With r2SCAN+rVV10, we obtain for CaAgBi (space group P63mc) an energy of formation of -0.65 eV per atom. Calculations on Er2NCl2 (space group P-3m1) with rev-vdW-DF2 yield an energy of formation of -2.19 eV per atom. With r2SCAN+rVV10, we obtain for Mo2Te3Se (space group P3m1) an energy of formation of -0.40 eV per atom. With r2SCAN+rVV10, we obtain for Cs3SbS3 (space group P213) an energy of formation of -1.19 eV per atom. Calculations on CaAu3Si (space group P4/nmm) with r²SCAN yield an energy of formation of -0.55 eV per atom. With r²SCAN, we obtain for Li2SrAl2Ge2 (space group R-3m) an energy of formation of -0.47 eV per atom. With r²SCAN, we obtain for La2Rh4Ga3 (space group Cmce) an energy of formation of -0.87 eV per atom. Calculations on Ti3RhC2 (space group P63/mmc) with r²SCAN yield an energy of formation of -0.90 eV per atom. With r²SCAN, we obtain for cubic LaAlO3 (space group Pm-3m) an energy of formation of -3.63 eV per atom. As measured, La2Al2O6 (R-3c) has a formation enthalpy of -3588 kJ/mol (298 K). With r²SCAN, we obtain for Ce6ScO12 (space group R-3) an energy of formation of -3.75 eV per atom. Calculations on Y2CuSe (space group Cmcm) with r²SCAN yield an energy of formation of -1.14 eV per atom. With HSE06, we obtain for α-PbBiVO5 an energy of formation of -1.80 eV per atom.